Calculated properties

crystal; case; method; remark; result
F interstitial in amorphous InGaZnO₄ (cooling rate 270 K/ps); mean of the values at the individual sites; DD-PBE0; "a learned potential made the glass; not checked against measurements; a lower hop is often missed; one hop doesn't show how mobile it is"; lowest single-hop barrier (charge -1, F moves to another place) 0.96 eV
interstitial H in amorphous In-Sb oxide (In:Sb = 5:1); mean over sites; HSE06 (relaxed in HSE06); "a learned potential made the glass; not checked against measurements; only 4 of 12 sites gave a value; a larger cell would probably lower r2SCAN's barrier at most sites"; lowest single-hop barrier (charge -1, from H on metal to a hydroxyl) 0.73 eV
oxygen vacancy in amorphous In–Si–Zn–O (In:Si:Zn = 3:1:2); mean of the values at the individual sites; HISS; "a learned potential made the glass; not checked against measurements"; lowest single-hop barrier (charge +2, the vacancy moves) 0.82 eV
an O vacancy in amorphous In-Sn-Zn oxide (In:Sn:Zn = 1:1:1); mean over sites; HISS; "a learned potential made the glass; not checked against measurements; only 9 of 24 sites gave a value; in r2SCAN it would probably ionise first at most sites; a larger cell would probably lower r2SCAN's barrier at most sites"; lowest single-hop barrier (charge 0, the vacancy moves) 1.86 eV